{"compound": "c-Si", "system": "In_Si–C_i complex, charge 0, spin 1/2, about Cs symmetry, nucleus: Si with 1 C at 1.81 Å and 3 Si at 2.33 to 2.39 Å, 1.81 Å from the atom with the most spin", "method": "PBEsol on HSE06 geometries", "remark": "sensitive to the k-mesh", "net spin on the atom (in its Voronoi cell) [electrons]": 0.020}
{"compound": "In at the Cu(111)/3C-SiC(111) coincidence interface with Si-terminated SiC", "system": "minimum-energy site, areal solute density 1/0.72 nm⁻², commensurate 13:9 surface cells, θ = 13.9°, ε(SiC) = -1.4%, -1.4%", "method": "r²SCAN", "remark": "an idealized interface, with no sites tried inside the SiC", "shortest In-Cu distance from the solute [Å]": 2.59, "Bader charge of the In solute [e]": 0.42, "Hirshfeld magnetic moment of the In solute [μB]": 0.00, "Voronoi volume of the In solute [Å³]": 12.9}
{"compound": "bare TiN(100) surface", "system": "reaction AlMe3 → C3H8Al* + H* (by C-H scission, on the surface's metal atoms; AlMe3 = trimethylaluminium), surface cell area 1.16 nm²", "method": "r2SCAN+rVV10", "remark": "this method missed its lab check on barriers", "activation barrier (from the adsorbed state) [eV]": 1.90, "transition-state energy (relative to the separated reactants) [eV]": -0.26}
{"compound": "SiN(CH3)2 adsorbed on Si-terminated tetragonal WSi2(112)", "method": "rev-vdW-DF2", "remark": "this method missed its lab check", "formation energy (against CH4(g), NH3(g), SiH4(g) and H2(g)) [eV]": 0.82}
{"compound": "oxygen vacancy in amorphous gallium–zinc oxide (Ga:Zn atomic ratio 5:1)", "system": "averaged over samples, EF at the CBM, relative to ½O2", "method": "HISS", "remark": "a learned potential made the glass; not checked against measurements", "formation energy at the most stable site (charge +2) [eV]": 4.41, "formation energy at the most stable site (charge 0) [eV]": 3.07}
{"compound": "Hf(OMe)4 adsorbed on α-cristobalite SiO2(101) with 4.9 single silanols per nm²", "system": "not dissociated, surface concentration 0.61E14 cm-2", "method": "r2SCAN+rVV10", "deformation energy of the surface [eV]": 0.71, "deformation energy of the adsorbate [eV]": 1.15, "interaction energy of the deformed adsorbate and surface [eV]": -3.51, "nonlocal dispersion term of the adsorption energy [eV]": -0.51}
{"compound": "fluorinated α-Al2O3(0001), with 15.3 bridging F per nm², after replacing 0.7 O per nm² by 2 F each", "system": "1.37 nm² supercell", "method": "HSE06//r2SCAN+rVV10", "remark": "a rebuilt layer, which a real surface needn't reach", "highest occupied level of the slab (relative to vacuum) [eV]": -9.60, "lowest unoccupied level of the slab (relative to vacuum) [eV]": -1.66}
{"compound": "reaction ReO3(g) → ReO2(g) + O(g)", "method": "r2SCAN-D4//ωB97X-D3(BJ)", "remark": "not checked against measurements", "bond dissociation energy at 0 K [eV]": 6.81}